Computed values

compound, space group, functional, result
ZnHf6N3, P21/m, DFT-r2SCAN, field gradient Vzz (Zn) 6.11 ×10²¹ V/m²; field gradient's asymmetry (Zn) 0.53; quadrupole coupling size (Zn) 18.0 MHz; highest NQR line (Zn) 5.15 MHz
NbPd6Ga, P4/mmm, DFT-r2SCAN, field gradient Vzz (Nb) 1.53 ×10²¹ V/m²; field gradient's asymmetry (Nb) 0.00; quadrupole coupling size (Nb) 11.8 MHz; highest NQR line (Nb) 1.97 MHz; field gradient Vzz (Ga) 0.28 ×10²¹ V/m²; field gradient's asymmetry (Ga) 0.00
RaHCl, P4/nmm, r2SCAN+rVV10, field gradient Vzz (Ra) 1.02 ×10²¹ V/m²; field gradient's asymmetry (Ra) 0.00; field gradient Vzz (H) 0.00 ×10²¹ V/m²; field gradient Vzz (Cl) -0.85 ×10²¹ V/m²; field gradient's asymmetry (Cl) 0.00; quadrupole coupling size (Cl) 1.69 MHz
FePS, Pmn21, DFT-r2SCAN, field gradient Vzz (Fe) -8.85 ×10²¹ V/m²; field gradient's asymmetry (Fe) 0.66; field gradient Vzz (P) 9.20 ×10²¹ V/m²; field gradient's asymmetry (P) 0.82; field gradient Vzz (S) 7.87 ×10²¹ V/m²; field gradient's asymmetry (S) 0.03
Hf4ZnC2P, P-6m2, DFT-r2SCAN, field gradient Vzz (Zn) -12.2 ×10²¹ V/m²; field gradient's asymmetry (Zn) 0.00; quadrupole coupling size (Zn) 35.9 MHz; highest NQR line (Zn) 10.8 MHz; field gradient Vzz (C) 0.18 ×10²¹ V/m²; field gradient's asymmetry (C) 0.00
BaCuF4, I4/mcm, r2SCAN+U, field gradient Vzz (Ba) 4.93 ×10²¹ V/m²; field gradient's asymmetry (Ba) 0.00; quadrupole coupling size (Ba) 28.1 MHz; highest NQR line (Ba) 14.1 MHz; field gradient Vzz (Cu) -13.8 ×10²¹ V/m²; field gradient's asymmetry (Cu) 0.04
NiPd2Cu, P4/mmm, DFT-r2SCAN, field gradient Vzz (Ni) 5.69 ×10²¹ V/m²; field gradient's asymmetry (Ni) 0.00; quadrupole coupling size (Ni) 22.3 MHz; highest NQR line (Ni) 11.1 MHz; field gradient Vzz (Pd) 1.98 ×10²¹ V/m²; field gradient's asymmetry (Pd) 0.00
K2UTiO6, Fm-3m, DFT-r2SCAN, field gradient Vzz (K) 0.00 ×10²¹ V/m²; field gradient Vzz (U) 0.00 ×10²¹ V/m²; field gradient Vzz (Ti) 0.00 ×10²¹ V/m²; field gradient Vzz (O) 2.84 ×10²¹ V/m²; field gradient's asymmetry (O) 0.00; quadrupole coupling size (O) 1.76 MHz
Y3Ga3Ge2, Cmcm, DFT-r2SCAN, field gradient Vzz (Ge) -7.53 ×10²¹ V/m²; field gradient's asymmetry (Ge) 0.62; quadrupole coupling size (Ge) 35.7 MHz; highest NQR line (Ge) 5.76 MHz
Pd5Ag2Bi2, C2/m, DFT-r2SCAN, field gradient Vzz (Ag) 3.90 ×10²¹ V/m²; field gradient's asymmetry (Ag) 0.92; field gradient Vzz (Bi) -8.98 ×10²¹ V/m²; field gradient's asymmetry (Bi) 0.23; quadrupole coupling size (Bi) 91.7 MHz; highest NQR line (Bi) 15.2 MHz
TaNb2Ru5B2, P4/mbm, DFT-r2SCAN, field gradient Vzz (Ta) -10.3 ×10²¹ V/m²; field gradient's asymmetry (Ta) 0.00; quadrupole coupling size (Ta) 793 MHz; highest NQR line (Ta) 170 MHz; field gradient Vzz (Nb) -5.45 ×10²¹ V/m²; field gradient's asymmetry (Nb) 0.60
Ca2Co2As2N, C2/m, DFT-r2SCAN, field gradient Vzz (N) -1.06 ×10²¹ V/m²; field gradient's asymmetry (N) 0.26; quadrupole coupling size (N) 0.523 MHz; highest NQR line (N) 0.427 MHz
SrCu2BSe4, I-42m, DFT-r2SCAN, field gradient Vzz (Sr) 0.99 ×10²¹ V/m²; field gradient's asymmetry (Sr) 0.00; quadrupole coupling size (Sr) 7.28 MHz; highest NQR line (Sr) 1.21 MHz; field gradient Vzz (Cu) 1.14 ×10²¹ V/m²; field gradient's asymmetry (Cu) 0.00
La2SbS5Br, Pnma, DFT-r2SCAN, field gradient Vzz (Sb) -28.0 ×10²¹ V/m²; field gradient's asymmetry (Sb) 0.77; quadrupole coupling size (Sb) 368 MHz; highest NQR line (Sb) 101 MHz; field gradient Vzz (Br) -1.68 ×10²¹ V/m²; field gradient's asymmetry (Br) 0.71
Sc5Mg2Pd2Ga, P4/mbm, DFT-r2SCAN, field gradient Vzz (Mg) -0.32 ×10²¹ V/m²; field gradient's asymmetry (Mg) 0.87; quadrupole coupling size (Mg) 1.56 MHz; highest NQR line (Mg) 0.421 MHz; field gradient Vzz (Pd) 8.85 ×10²¹ V/m²; field gradient's asymmetry (Pd) 0.10
La8Rh2Ir3, C2/m, DFT-r2SCAN, field gradient Vzz (Rh) -4.44 ×10²¹ V/m²; field gradient's asymmetry (Rh) 0.79
NbFe4Ir, F-43m, DFT-r2SCAN, field gradient Vzz (Nb) 0.00 ×10²¹ V/m²; field gradient Vzz (Fe) -4.91 ×10²¹ V/m²; field gradient's asymmetry (Fe) 0.00; field gradient Vzz (Ir) 0.00 ×10²¹ V/m²
Ba6Au2O, P21/c, DFT-r2SCAN, field gradient Vzz (O) 1.17 ×10²¹ V/m²; field gradient's asymmetry (O) 0.64; quadrupole coupling size (O) 0.727 MHz; highest NQR line (O) 0.204 MHz
C20H16N6O8S2, P-1, r2SCAN+rVV10, field gradient Vzz (S) 19.0 ×10²¹ V/m²; field gradient's asymmetry (S) 0.78; quadrupole coupling size (S) 31.9 MHz; highest NQR line (S) 17.5 MHz
ordered Hf1.5Zr0.5Ge, Fmm2, DFT-r2SCAN, field gradient Vzz (Zr) -1.62 ×10²¹ V/m²; field gradient's asymmetry (Zr) 0.46; quadrupole coupling size (Zr) 6.89 MHz; highest NQR line (Zr) 1.99 MHz; field gradient Vzz (Ge) 12.8 ×10²¹ V/m²; field gradient's asymmetry (Ge) 0.02
ZnC8O4F4·4H2O, P-1, r2SCAN+rVV10, field gradient Vzz (Zn) 2.58 ×10²¹ V/m²; field gradient's asymmetry (Zn) 0.34; quadrupole coupling size (Zn) 7.62 MHz; highest NQR line (Zn) 2.24 MHz
Ba2NiUO6, Fm-3m, r2SCAN+U, field gradient Vzz (Ba) 0.00 ×10²¹ V/m²; field gradient Vzz (Ni) 0.00 ×10²¹ V/m²; field gradient Vzz (U) 0.00 ×10²¹ V/m²; field gradient Vzz (O) 2.79 ×10²¹ V/m²; field gradient's asymmetry (O) 0.00; quadrupole coupling size (O) 1.73 MHz
VWMo, I4mm, DFT-r2SCAN, field gradient Vzz (V) 0.08 ×10²¹ V/m²; field gradient's asymmetry (V) 0.00; quadrupole coupling size (V) 0.099 MHz; highest NQR line (V) 0.021 MHz; field gradient Vzz (W) -0.69 ×10²¹ V/m²; field gradient's asymmetry (W) 0.00
BiScF6, R-3, DFT-r2SCAN, field gradient Vzz (Bi) -1.71 ×10²¹ V/m²; field gradient's asymmetry (Bi) 0.00; quadrupole coupling size (Bi) 17.5 MHz; highest NQR line (Bi) 2.91 MHz; field gradient Vzz (Sc) -0.29 ×10²¹ V/m²; field gradient's asymmetry (Sc) 0.00